Calculations on the neutral oxygen interstitial in AgRbSiF6 [P312] (relative to the pure elements, supercell of 27 atoms) with r2SCAN meta-GGA yield a defect formation energy of 1.49 eV.